Tl4H3F (I4/mmm, #139) / DFT-PBEsol / mean atomic volume 18.6 A^3/atom